Calculated properties

formula; space group; theory; computed direct band gap [eV]
BaAgAuF6; C2; PBEsol+SOC; 0.694